Computed values

| compound | symmetry | method | result |
|---|---|---|---|
| Li2Mn3O7 | P-1 | r2SCAN+U | net magnetic moment 0.75 μB/atom |
| IrInGe | P4/nmm | HSE06 | computed band gap 0.00 eV |
| Ca₂ZnSn | Amm2 | r2SCAN | mean Bader charge (Ca) 1.36 e; mean Bader charge (Zn) -1.07 e; mean Bader charge (Sn) -1.65 e |
| Cs₃Na₃MgBr₈ | R-3m | r2SCAN+rVV10 | nearest neighbours (Mg–Br) 2.73 Å; nearest neighbours (Na–Br) 2.96 Å; nearest neighbours (Cs–Br) 3.53 Å |
| CeTcPO | P4/nmm | r2SCAN | computed band gap 0.00 eV |
| SnRuSbO₆ | P4₂nm | r2SCAN | mean electron effective mass 0.35 m_e |
| Ra₂Mn₂OSe₂F₂ | I4/mmm | r2SCAN | field gradient Vzz (F) 1.02 ×10²¹ V/m²; field gradient's asymmetry (F) 0.00 |
| Y₄SnC₂Bi | P-6m2 | r2SCAN | mean Bader charge (Y) 1.72 e; mean Bader charge (Sn) -1.19 e; mean Bader charge (C) -2.33 e; mean Bader charge (Bi) -1.05 e |
| CrNi₆Zn | P4/mmm | r2SCAN | site moments (Cr) 2.33 μB |
| Cs₂Ce₄Cu₄S₉ | C2/m | r2SCAN | states at the Fermi level 0.20 per eV per atom |
| Y₅Sn₁₁ | Immm | r2SCAN | absorption of a small sphere in water (400 to 700 nm) 14 μm²/μm³; absorption of a small sphere in water (700 to 1350 nm) 3.9 μm²/μm³ |
| Ba₂GeSi | P2₁/m | r2SCAN | mean interband ε2 from 800 to 2500 nm 12 |
| NiPdGe₂ | Pmc2₁ | r2SCAN | field gradient Vzz (Ni) 0.92 ×10²¹ V/m²; field gradient's asymmetry (Ni) 0.98; quadrupole coupling size (Ni) 3.59 MHz; highest NQR line (Ni) 2.06 MHz; field gradient Vzz (Pd) 2.92 ×10²¹ V/m²; field gradient's asymmetry (Pd) 0.71 |
| TiVMnCo | P4mm | r2SCAN | mean Bader basin volume (Ti) 9.6 Å³; mean Bader basin volume (V) 10.2 Å³; mean Bader basin volume (Mn) 14.7 Å³; mean Bader basin volume (Co) 15.2 Å³ |
| VCoGa | P6₃/mmc | r2SCAN | electrons per atom (filled shells, V 3d) 3.9; band centre from the Fermi level (filled shells, V 3d) -2.05 eV; electrons per atom (filled shells, Co 3d) 7.9; band centre from the Fermi level (filled shells, Co 3d) -2.01 eV; electrons per atom (filled shells, Ga 4s) 1.2; band centre from the Fermi level (filled shells, Ga 4s) -7.69 eV |
| PbNb₃S₆ | P6₃/mcm | r2SCAN | absorption of a small sphere in water (400 to 700 nm) 8.2 μm²/μm³; absorption of a small sphere in water (700 to 1350 nm) 1.3 μm²/μm³ |
| FrAsH | C2/m | r2SCAN+rVV10 | hole mass (along b) 0.37 m_e; hole mass (at 17° from the normal to the ab plane) 0.70 m_e; hole mass (at 17° from a) 2.0 m_e |
| VSe₂Br₂ | P-1 | r2SCAN+rVV10 | nearest neighbours (Se–Se) 2.25 Å; nearest neighbours (V–Se) 2.57 Å; nearest neighbours (V–Br) 2.61 Å |
| Ba2Pd3CuSb4 | P-4m2 | r2SCAN | unscreened plasma energy of free electrons 3.99 eV; least unscreened plasma energy over polarisations 2.77 eV; lowest plasmon 11.99 eV; plasmonic quality −ε1/ε2 at 633 nm 0.46; sunlight absorbed by an opaque piece 45 %; daylight through a 10 nm film 56 % |
| MnNbO₄ | C2/m | HSE06 | sizes of the largest moments within atomic spheres (Mn) 3.31 μB |
| EuRhTeO6 | P-31c | r2SCAN | states at Fermi level with spin-orbit coupling 0.37 per eV per atom |
| YCu4ZnGa2 | R-3m | r2SCAN | mean Bader basin volume (Y) 15.9 Å³; mean Bader basin volume (Cu) 15.2 Å³; mean Bader basin volume (Zn) 12.1 Å³; mean Bader basin volume (Ga) 16.4 Å³ |
| Ca2Pd4AlSi3 | P-4m2 | r2SCAN | states at the Fermi level per eV per atom of its element (Ca 3d) 0.45; states at the Fermi level per eV per atom of its element (Pd 4d) 0.27; states at the Fermi level per eV per atom of its element (Al 3p) 0.51; states at the Fermi level per eV per atom of its element (Si 3p) 0.57 |
| YVMnGe₂ | I-4m2 | r2SCAN | field gradient Vzz (Y) -2.62 ×10²¹ V/m²; field gradient's asymmetry (Y) 0.00; field gradient Vzz (V) -0.09 ×10²¹ V/m²; field gradient's asymmetry (V) 0.00; quadrupole coupling size (V) 0.109 MHz; highest NQR line (V) 0.023 MHz |
| TlCaLaBr6 | P-31c | r2SCAN+rVV10 | highest NQR line (La) 1.65 MHz; field gradient Vzz (Br) -7.21 ×10²¹ V/m²; field gradient's asymmetry (Br) 0.40; quadrupole coupling size (Br) 53.8 MHz; highest NQR line (Br) 27.6 MHz |
| RuAu3Zn6 | P21/m | r2SCAN | resistivity times mean free path along worst axis 29.1 ×10⁻¹⁶ Ω m² |
| RbLiPaS3 | Cmcm | r2SCAN+rVV10 | mean Bader charge (Rb) 0.83 e; mean Bader charge (Li) 0.87 e; mean Bader charge (Pa) 2.22 e; mean Bader charge (S) -1.31 e |
| K₃Cr(CN)₆ | P2₁/c | r2SCAN | formation energy -0.23 eV/atom |
| C₆H₁₆Cl₆HfN₂S₂ | P2₁/c | r2SCAN+rVV10 | mean electron effective mass 5.20 m_e |
| Sc3AgN | P4/mbm | r2SCAN | colour CIELAB (L*) 72; colour CIELAB (a*) -6; colour CIELAB (b*) 4; colour CIELAB (C*) 7 |
| RbLiCmO3 | Cmcm | r2SCAN | states at the Fermi level per eV per atom of its element (Cm 6d) 0.015; states at the Fermi level per eV per atom of its element (Cm 5f) 0.60; states at the Fermi level per eV per atom of its element (O 2p) 0.26 |
| Cs₂Ca₂Be₃F₁₂ | P2₁3 | r2SCAN | mean Bader charge (Cs) 0.94 e; mean Bader charge (Ca) 1.71 e; mean Bader charge (Be) 1.78 e; mean Bader charge (F) -0.89 e |